PBEsol on HSE06 geometries gives the complex formed by a substitutional tungsten impurity at the hafnium site and a vacancy on the oxygen sublattice in monoclinic HfO2 (charge +2, spin 1, on the O site with 3 Hf at a mean 2.08 Å, about C1 symmetry, nucleus: W with 6 O at 1.93 to 2.23 Å, part of the defect and with the most spin) an integrated spin magnetization in the atom's Voronoi volume of 1.217 electrons.

PBEsol on HSE06 geometries predicts that the complex formed by a substitutional hafnium impurity at the silicon site and a substitutional phosphorus impurity at the silicon site in beta-Si3N4 (space group #176) (charge 0, spin 1/2, about C1 symmetry, nucleus: Hf with 5 N at 1.99 to 2.71 Å, part of the defect and with the most spin) (remark: hardly checked against measurements for such a metal; this charge is never the stable one; the orbital term is left out, and may be large; the isotropic part lacks core polarization) has a Hf-177 isotropic HFCC of 53.0 MHz and a dipolar ¹⁷⁷Hf hyperfine coupling constant T (A∥ = a_iso + 2T) of 15.9 MHz.

HSE06 on r²SCAN+rVV10 geometries predicts that Mg+Mo co-substituted GaN in the zinc blende structure (cation site fractions: Mg 6.25%, Mo 2.08%) (cell and ions relaxed to zero stress, single Ga44Mg3MoN48 SQS cell) (remark: this method missed its lab check) has a calculated bandgap (counting any defect levels) of 2.31 eV.

transition-state theory on HSE06-D3(BJ)//r²SCAN+rVV10 predicts that the reaction O-SiH2(OH)* + H2O → O-SiH(OH)2* + H2 (co-reactant's ligand exchange; following O-H* + SiH2(NEt2)2 → O-SiH2(NEt2)* + HNEt2 and then O-SiH2(NEt2)* + H2O → O-SiH2(OH)* + HNEt2; the grafted Si is bonded to one O of the surface) on (101) face of α-cristobalite (SiO2) bearing 4.9 single silanols (≡Si–OH) per square nanometre (periodic cell with a 1.63 nm² cross section) (remark: r2SCAN+rVV10 missed its lab check on barriers; a higher saddle may lie on the way) has a log10(k/s⁻¹) from the adsorbed state at 300 °C of -1.3 and a log10(k/s⁻¹) from the adsorbed state at 400 °C of 0.5.